We ran r2SCAN on a two-dimensional crystal of W₃S₅Se (uniaxial Δa/a0 = +2.25% at fixed transverse dimensions, with a the shortest lattice vector) (remark: doubtful) and found that its electron affinity is 3.99 eV. We ran PBEsol on a two-dimensional crystal of Al₄TeSe₂S (remark: doubtful) and found that its electron affinity is 3.91 eV. We ran PBEsol on a sheet of Hf2SSe3 and found that its electron affinity is 5.10 eV. We ran WC on a two-dimensional crystal of SnSiO₃ and found that its electron affinity is 1.86 eV. We ran PBEsol on a two-dimensional crystal of HfSSe and found that its electron affinity is 5.03 eV. We ran PBE on a sheet of CdCl2 and found that its electron affinity is 4.16 eV. When a two-dimensional crystal of GaSbSeTe₂ is calculated with r2SCAN (remark: doubtful), the electron affinity is 4.55 eV. When a two-dimensional crystal of BiSbI₆ (uniaxial Δa/a0 = +2% at fixed transverse dimensions, with a the shortest lattice vector) is calculated with r2SCAN, the electron affinity is 4.05 eV. We ran PBEsol on a two-dimensional crystal of AuHO₂ (-1.5% uniaxial strain along the shortest lattice vector) (remark: doubtful) and found that its electron affinity is 5.05 eV. We ran rev-vdW-DF2 on a sheet of Mo3WSe8 and found that its electron affinity is 5.29 eV. We ran r2SCAN on a two-dimensional crystal of WS₂ and found that its electron affinity is 4.03 eV. We ran revPBE on a two-dimensional crystal of Sn₃Se₅S (remark: doubtful) and found that its electron affinity is 5.19 eV. We ran PBEsol on a sheet of Al2SeS (+0.75% biaxial strain in its plane) (remark: doubtful) and found that its electron affinity is 4.10 eV. We ran rev-vdW-DF2 on a two-dimensional crystal of CdPbO₂ (in-plane εxx = εyy = -2%) (remark: doubtful) and found that its electron affinity is 2.90 eV. When a two-dimensional crystal of InGaS₂ (keeping the InGaSe₂ lattice) is calculated with PBEsol+D3 (remark: doubtful), the electron affinity is 4.84 eV. When a two-dimensional crystal of W₂S₃Se (+4% uniaxial strain along the shortest lattice vector) is calculated with HSE06 (remark: doubtful), the electron affinity is 3.75 eV. We ran SCAN on a two-dimensional crystal of SnGeSe₄ (in-plane εxx = εyy = +2.4%) and found that its electron affinity is 5.67 eV. We ran PBE on a sheet of BiSbS3 and found that its electron affinity is 5.19 eV. When a two-dimensional crystal of As₄P₃Br₃ (-2.4% uniaxial strain along the shortest lattice vector) is calculated with HSE06@PBE (remark: doubtful), the electron affinity is 4.08 eV. When a two-dimensional crystal of WMoS₄ is calculated with PBEsol, the electron affinity is 4.15 eV. We ran r2SCAN+D3(BJ) on a two-dimensional crystal of Ga₄SeS₃ (in-plane uniaxial ε = -1.6%, ⊥ shortest lattice translation) (remark: doubtful) and found that its electron affinity is 3.63 eV. We ran HSE06 on a two-dimensional crystal of ScTeCl (keeping the GaTeCl lattice) and found that its electron affinity is 4.88 eV. We ran HSE06 on a sheet of PTeSbSe2 (remark: doubtful: the step to a band edge, which was taken from another method's bands, may not hold here) and found that its electron affinity is 4.63 eV. When a two-dimensional crystal of HfTiS₄ (in-plane εxx = εyy = +1%) is calculated with revTPSS, the electron affinity is 5.64 eV. When a two-dimensional crystal of TiSnS₄ (in-plane εxx = εyy = +2.4%) is calculated with r2SCAN, the electron affinity is 6.44 eV. When a two-dimensional crystal of PtZrTiS₆ (in-plane εxx = εyy = +1.5%) is calculated with PBE+SOC, the electron affinity is 5.31 eV. We ran LDA on a sheet of Sb2SeTe2 (-0.8% biaxial strain in its plane) (remark: doubtful) and found that its electron affinity is 4.19 eV. We ran HSE06@PBE on a two-dimensional crystal of Ga₂TeSe (remark: doubtful) and found that its electron affinity is 3.53 eV. When a two-dimensional crystal of AuCl (in-plane εxx = εyy = -0.5%) is calculated with PBE, the electron affinity is 3.59 eV. We ran PBEsol on a two-dimensional crystal of CuInP₂Se₆ (-2% uniaxial strain along the shortest lattice vector) (remark: doubtful: the cell may not be fully relaxed) and found that its electron affinity is 4.36 eV. We ran LAK on a sheet of BiSbBr6 and found that its electron affinity is 3.89 eV. When a sheet of GeBi2Te4 is calculated with HSE06, the electron affinity is 4.08 eV.